Computed values

| Crystal | Space group | Case | Method | Result |
|---|---|---|---|---|
| Ag3 Sn1 | - | film, in (100) orientation,, approx. thickness 7 Å, Cu instead of the outermost Ag | DFT (PBE) | electron work function 4.4 eV |
| ordered Cd0.5Zn0.5Te(11-20) slab | R3m, No. 160 | 4.5 Å thick film | PBE0@PBE | calculated lowest direct band-gap energy E_dir 3.552 eV |
| Al1 B2 In2 Sb5 | C2221, No. 20 | - | r2SCAN meta-GGA | formation enthalpy 0.2 eV atom⁻¹ |
| Ti2Mo3 | C2/m | - | DFT (PBEsol) | minimum interatomic distance 2.654 Å |
| ordered PdGe0.5Si0.5(010) slab | Pmc21, No. 26 | 18.5 Å thick film | DFT (PBE) | electron work function 4.1 eV |
| In2AlP2As | P3m1 | (11-20) surface, 10.4 Å film | HSE06@PBE | calculated lowest direct band-gap energy E_dir 1.878 eV |
| Cl9 Cr2 Rb3 | P63/mmc, No. 194 | - | DFT-LDA | largest local spin magnetic moment μ_spin 3.007 μ_B |
| ordered PtGe0.5Si0.5 | - | film, in (010) orientation,, about 12 Å thick, orientation given in the ordered crystal's axes, with palladium in place of the outermost germanium | DFT (PBEsol) | electron work function 4.9 eV |
| Heusler LuCu2In | Fm-3m | Al substituting for In, 1 in 8 | SevenNet-0 (machine-learned potential) | substitution energy E_sub -0.3 eV |
| In3GaSe3S | Cm | - | r2SCAN+D4 | calculated band gap 0.9 eV |
| Al3 N1 P3 Y1 | Cm, No. 8 | - | MACE-MPA-0 (machine-learned potential) | volume 20 Å³ per atom |
| Al1 Bi2 O6 Sc1 | R3, No. 146 | - | DFT (PBEsol) | formation enthalpy -2.3 eV atom⁻¹ |